Calculated properties

We ran HISS on a normal C-C bond near the interface between SiO2 and the polar faces of 4H-SiC (model 4) (1.1 Å into the 4H-SiC from interface 1, the Si face, (0001), of 4H-SiC against SiO2, total charge +1, reaction: among the atoms of C-H-C, a step that breaks C-H and forms C-C and O-H) (remark: one path at one site in one model; a more direct path may be much lower; not checked against measurements) and found that its forward barrier is 1.41 eV.